Computed values

We ran PET-OMat-S (machine-learned potential) on Mn4GeS8 in F-43m and found that its volume is 16.4 A^3/atom.